Computed values

Ga2Al2As3Bi in Pm, no. 6, point defect S_As (site 2 of 3), on 1 of 12 sublattice sites / DFT-PBE (remark: doubtful) / ΔE_sub: -0.07 eV
GaAlIn3ScY2N8 in Cm, no. 8 / DFT (LDA) / average nearest-neighbor distance around Y (CN = 6): 2.323 Å / average nearest-neighbor distance around Sc (CN = 6): 2.266 Å
zinc-blende BeS in F-43m, no. 216, point defect As_S, 3.7% As doping / mBJ / net magnetic moment of the simulation cell (spin only): 1 μ_B / maximum atom-resolved spin moment: 0.324 μ_B
SnCSi4 in Cm, no. 8 / DFT-PBEsol / E_f: 0.43 eV per atom
VSrKO4 in Pnma, no. 62, point defect Y_Sr, on 1 of 4 sublattice sites / DFT-PBE / a: 7.514 Å / cell length b: 5.946 Å / lattice parameter c: 9.949 Å / mean distance between the dopant and its 7 nearest neighbours: 2.473 Å / ΔV/V (per-atom volumes): -1.363 %
RuNiGe2 in Pmn21 / SevenNet-l3i5 (machine-learned potential) (remark: without LO-TO splitting) / highest phonon wavenumber at q = 0 (without LO–TO splitting): 265 1/cm
WMoSi4 in Cmme / PET-MAD-S 1.6 (machine-learned potential) / E_f: -0.39 eV per atom
PbSnSr6O2 in Fm-3m, no. 225 / DFT-PBE (remark: doubtful) / G_VRH: 33.96 GPa / aggregate Young's modulus Y (VRH): 80.61 GPa / polycrystalline Poisson's ratio ν (Hill average): 0.187 / longitudinal sound velocity vl (polycrystalline): 4.105 km/s / S-wave velocity of the polycrystalline material: 2.548 km/s / elastic-constant Debye temperature TD: 275.2 K
CdI2-type MgI2, atomically thin sheet, 2 layers thick / r2SCAN+D3(BJ) / cleavage energy Ecl: 0.19 J m⁻²
MoW2Si6 in C222, no. 21 / DFT (LDA) / E_f: -0.44 eV per atom
PtCs2Cl3F3 in Fmm2, no. 42, point defect V_Cl (q = 0) (site 2 of 2), 36 atoms per supercell / r2SCAN+rVV10 / net magnetic moment of the simulation cell (spin only): 1 μ_B / maximum atom-resolved spin moment: 0.406 μ_B
Co2WVSi2 in Pmc2_1, no. 26 / DFT-PBEsol (remark: without LO-TO splitting) / highest phonon wavenumber at q = 0 (without LO–TO splitting): 478 1/cm